First-principles data

1. Si(100)-(2×1) slab fully H-capped at the dimers, one H per dimer atom, etch step (*Si)2(*SiH)SiH + H(g) → (*Si)2SiH2 + *SiH• (H• breaking the Si-Si dimer bond), 1.18 nm^2 surface supercell: rev-vdW-DF2//r²SCAN+rVV10 (remark: not checked against measurements) reaction energy from the separated reactants to the product -1.36 eV
2. aqueous conversion of [Hf(C6H5O7)(OH)2(H2O)2]⁻ (capped octahedral, singlet, ligand bound by 1 alcohol O and 2 carboxyl O, protonated at carboxyl O) to [Hf(C6H5O7)(OH)2(H2O)]⁻ (octahedral, singlet, ligand bound by 1 alcohol OH and 2 carboxyl O, protonated at coordinated alcohol O), balanced by liquid water; ligand, in any protonation state: citrate: LC-ωPBE-D3(BJ)/SMD//B3LYP-D4 with no outer waters (remark: not checked against measurements) ΔG° at 25 °C -8.3 kJ/mol